SiO₂(101) (α-cristobalite, 4.9 single silanols/nm²), reaction O-AlMe2* + tBuOH → O-AlMe(OtBu)* + CH4 (co-reactant's ligand exchange; following O-H* + AlMe3 → O-AlMe2* + CH4; the grafted Al is bonded to one O and one OH of the surface), 1.63 nm² supercell
functional: r²SCAN+rVV10
ZPE contribution to E_a (from the adsorbed state): -0.13 eV
vibrational zero-point contribution to the saddle-point energy relative to the reactants at infinite separation: -0.15 eV
vibrational zero-point contribution to the adsorption energy ΔE_ads in the pre-reaction complex: -0.02 eV
ΔZPVE from isolated reactants to isolated products: -0.07 eV

Pt2Al3 (P-3m1), free-standing 0.58 nm diameter [2-1-10] nanowire, 7 atoms per repeat, as Al4Pt3
functional: DFT (r2SCAN)
remark: magnetic here, unlike the bulk, perhaps spuriously; functionals differ widely on its moments; another spin state competes
electronic density of states at the Fermi energy, N(E_F): 0.493 states/(eV atom)

the reaction Ir(EtCp)(cod)* → Ir(cyclo[CCH2CH2CHCHCH2CH2CH])(EtCp)* + H* on Ir(211) precovered with 7.7 O per nm², 1.82 nm² cell, cod: 1,5-cyclooctadiene
functional: harmonic transition-state theory on optB88-vdW//rev-vdW-DF2
remark: the same calculation in rev-vdW-DF2 missed its lab check on clean surfaces' barriers; the barrier may be too high, as the path starts above the reactants' lowest state; may be too fast, as any rise to the separated fragments isn't counted
log10 of the forward rate constant in s⁻¹ at 200 °C: -8.7
log10 of the forward rate constant in s⁻¹ at 300 °C: -4.8
log10 of the forward rate constant in s⁻¹ at 400 °C: -2.1

amorphous 5:1:6 indium-gallium-zinc oxide, In atom (bonded to 6 O; 3.36 Å from the defect) at interstitial H (charge -1; as H on metal; nearest metals Zn at 1.6 Å, Zn at 1.7 Å, In at 3.1 Å, In at 3.4 Å and Zn at 3.4 Å)
functional: HSE06 on r²SCAN geometries
remark: such values missed their lab check, which had only other elements; a learned potential made the glass; usually not the lowest form at this charge; includes a lasting rearrangement of the glass
¹¹⁵In NMR quadrupolar coupling parameter C_Q: -199 MHz

Si(110) with a single hydrogen atom chemisorbed on each first-layer silicon atom, etch step I2(g) → I (on a further Si) + I (on a further Si), with the surface's Si-Si parted, and Si-H formed (the first reaction of I2 near the Si-Si back bond of (*Si)(*SiH)2SiI), 1.25 nm² surface cell
functional: transition-state theory on r²SCAN+rVV10
remark: this method missed its lab check on barriers; a lower path may exist; another bond may react more easily
common logarithm of the rate in s⁻¹ per empty site for crossing the barrier from the gas at 1 Torr and 25 °C: -15.1
common logarithm of the rate in s⁻¹ per empty site for crossing the barrier from the gas at 1 Torr and 250 °C: -8.0
common logarithm of the rate in s⁻¹ per empty site for crossing the barrier from the gas at 1 Torr and 600 °C: -4.1
decadic logarithm of the barrier-crossing rate constant in s⁻¹ from the adsorbed state at 25 °C: -11.0
decadic logarithm of the barrier-crossing rate constant in s⁻¹ from the adsorbed state at 250 °C: -1.1
decadic logarithm of the barrier-crossing rate constant in s⁻¹ from the adsorbed state at 600 °C: 4.2

calcium and zirconium co-doped GaN, hexagonal BN-like polymorph with planarity enforced, 16.7% and 16.7% of cation sites respectively, in-plane cell vectors of the wurtzite phase's (0001) plane scaled by 0% biaxial strain, one special quasi-random Ga₃₂Ca₈Zr₈N₄₈ cell
functional: r²SCAN+rVV10
remark: not checked against measurements
energy above the wurtzite film: 323.0 meV per formula unit

HCN* dissociation to CN* and H* on the Al/Co-terminated CoAl(110) surface at a preadsorbed Al coverage of 14.3 nm⁻², surface cell area 0.91 nm²
functional: RPBE//rev-vdW-DF2
reaction barrier measured from the adsorbed reactant: 1.30 eV
reverse activation energy relative to the separately adsorbed products: 1.75 eV
transition-state energy relative to the gas-phase reactant: 0.31 eV
ΔE_a,app (covered − clean), with gas-phase reference states: 0.90 eV

the reaction AlCl2* → AlCl* + Cl* on Al-terminated Ni2Al3(10-11)
functional: rev-vdW-DF2
remark: this method missed its lab check
reaction barrier measured from the adsorbed reactant: 0.18 eV

Ge, As-vacancy complex (As_Ge–V_Ge), at the measured lattice, charge 0, spin 1/2, about Cs symmetry, nucleus: Ge with 4 Ge at 2.44 to 2.49 Å, 5.85 Å from the atom with the most spin, mean of 2 alike
functional: hybrid DFT (HSE06)
remark: probably depends on the cell's size; sensitive to the k-mesh; rough, as it's sensitive to the k-mesh; the isotropic part lacks core polarization
isotropic hyperfine coupling A_iso of the ⁷³Ge nucleus: -9.54 MHz
⁷³Ge anisotropic hf coupling A_aniso (A∥ = A_iso + 2A_aniso): -2.23 MHz

oxygen interstitial (O_i) in the vicinity of the SiO₂–4H-SiC(11̄00) interface, 5.5 Å into 4H-SiC from interface 2, bonded to 1 C + 1 Si at charge 0 and to 4 Si at charge -2
functional: TASK
remark: one site in one model; a metastable level in HSE06; its depth differs with its charge; the same calculation in HSE06 missed its lab check
thermodynamic charge-state transition energy (-1/-2) measured from the valence band top of 4H-SiC: 0.94 eV

Zr adatom on Os(0001)
functional: r²SCAN+rVV10
adatom–Os bond length (shortest) at the most stable site: 2.57 Å
height above the topmost atom of the clean surface at the most stable adsorption site: 2.01 Å
Bader charge in the ground-state adsorption site: 1.32 e
size of the adatom's Hirshfeld spin moment at its lowest-energy binding site: 0.00 μB
hcp−fcc hollow-site energy difference: -0.363 eV

a-SiO₂/a-InGaZnO₄ stack, O atom (bonded to 1 Si at 1.63 Å and 2 In at 2.19 to 2.44 Å; 3.4 Å from the defect's centre; 1.8 Å into the amorphous InGaZnO4 from the interface) at an O vacancy with added N (charge -1; 1.3 Å into the amorphous InGaZnO4 from the interface) in a stack
functional: r²SCAN ΔSCF on HSE06 geometries
remark: atoms' shifts narrowly missed their lab check; one small model of the interface
O 1s binding energy shift relative to the average inside the defect-free amorphous InGaZnO₄: -0.69 eV